{"formula": "Cr3TiO6", "sg": "P1", "case": "gap: HSE06, wavelength: 589, thickness: 500", "xc": "r2SCAN+U with independent particles and HSE06's gap", "high-frequency dielectric constant ε_∞ in the independent-particle approximation": 5.61}
{"formula": "VFe3", "sg": "Fm-3m", "xc": "DFT-r2SCAN", "volume per atom [Å³ per atom]": 12.1}
{"formula": "LiLaBi2", "sg": "P4/nmm", "xc": "DFT-HSE06", "computed band-gap energy [eV]": 0.00}
{"formula": "InOBr", "sg": "Pmmn", "xc": "vdW-DF3-opt2", "magnetization M [Bohr magnetons per atom]": 0.00}
{"formula": "Li2MgGeS4", "sg": "Pmn21", "xc": "DFT-r2SCAN", "magnetization M [Bohr magnetons per atom]": 0.00}
{"formula": "ZnAl3ZrN5", "sg": "P3m1", "xc": "DFT-r2SCAN", "volume per atom [Å³ per atom]": 11.4}
{"formula": "LiCr2O4", "sg": "Pmc21", "xc": "r2SCAN+U", "magnetization M [Bohr magnetons per atom]": 0.71}
{"formula": "CaO", "xc": "diffusion Monte Carlo on cohesion (with LDA's fixed nodes)", "DMC cohesive energy [eV atom⁻¹]": 5.53, "experimental value": "cohesive energy = 5.505 eV per atom"}